{"formula": "amorphous indium zinc oxide with an atomic In:Zn ratio of 5:1", "case": "O atom (bonded to 2 In and 1 Zn at 1.84 to 2.07 Å), melt-quench model no. 4, without defects", "xc": "r2SCAN with semicore states", "remark": "such values missed their lab check; a learned potential made the glass", "¹⁷O QCC (C_Q) [MHz]": 4.06}
{"formula": "initially clean Ta(110) after adsorption of 4.3 O atoms per nm²", "case": "reaction O(g) → O(surface), 0.92 nm² surface cell", "xc": "RPBE//r2SCAN+rVV10", "remark": "r2SCAN+rVV10 missed its lab check", "mean energy change of the reaction on going from zero to this coverage [eV]": -7.52}
{"formula": "HfZrO4 (HZO)", "sg": "Pc", "case": "Sb substituting for Hf (Sb_Hf), total magnetization (μB): 1 for q = -2, 0 for q = -3, metastable minimum for q = -2", "xc": "HISS + one-dimensional multiphonon theory with HSE06 coupling", "remark": "one charge is never the lowest (negative U); the same atoms are lower as another defect; such values missed their lab check badly, and real capture can be far faster", "electron capture cross section by direct multiphonon emission at 300 K for the defect in charge state -2 [cm²]": 7.8e-19}
{"formula": "amorphous phase of ZnSnO3", "case": "reaction Zn-O + H2 → Zn-H + H-O of one molecule with one Zn-O bond, at the bond site of the lowest-energy saddle point identified", "xc": "r2SCAN+rVV10", "remark": "barely checked against measurements; a learned potential made the glass; probably about 0.2 eV too low, to judge by coupled cluster on molecules; the search is unsure in glasses with a metal; reducing the cations instead may be far more favourable; the molecule may have easier ways to react", "transition-state energy above the molecule's lowest state beside the bond [eV]": 0.34}
{"formula": "reaction Mo((CH3)3CN)2(N(CH3)2)2* → Mo(CH3C(CH2)(CH3)N)((CH3)3CN)(N(CH3)2)2* + H* on Mo/Si-terminated tetragonal MoSi2(110)", "xc": "optB88-vdW//rev-vdW-DF2", "remark": "this method puts whole depositions too far uphill", "ΔrE for separately adsorbed species [eV]": 0.06}
{"formula": "PH3 adsorbed on Ge(100)-(2×1), with one SH and one H on each dimer, and every SH on the same side of the row", "case": "coverage 0.78 per nm², intact", "xc": "HSE06-D3//r2SCAN+rVV10", "remark": "not checked against measurements", "adsorption energy, negative when adsorption is favourable [eV]": -0.31}
{"formula": "amorphous gallium zinc oxide with an atomic Ga:Zn ratio of 1:5", "case": "O atom (neighbours Ga at 1.89 Å (which has 4 O), Zn at 1.91 Å (4 O), Zn at 1.98 Å (4 O), Zn at 2.08 Å (4 O)), defect-free quenched configuration #2, spectral broadening 1 eV, measured ZnO peak used as the energy calibration standard", "xc": "r2SCAN with a full core hole", "remark": "not checked against measurements; a learned potential made the glass", "O K-edge XAS peak cross-section (1st of 3 peaks) [Mb]": 1.12, "O K-edge XANES peak height (absolute cross section, 2nd of 3 peaks) [Mb]": 1.17, "O K-edge XANES peak cross-section (peak 3 of 3) [Mb]": 0.47}
{"formula": "monoclinic zirconium dioxide", "sg": "P21/c", "case": "Cl–Nb defect pair (Cl_O–Nb_Zr), -1 charge state, spin-1/2, at the O site with 3 Zr neighbors at an average distance of 2.09 Å, near-C1 symmetry", "xc": "PBEsol on HSE06 geometries", "combined contribution of all chlorine atoms to the net spin magnetisation [electrons]": 0.03, "combined contribution of all niobium atoms to the net spin magnetisation [electrons]": 0.68, "combined contribution of all oxygen atoms to the net spin magnetisation [electrons]": 0.21, "combined contribution of all zirconium atoms to the net spin magnetisation [electrons]": 0.08}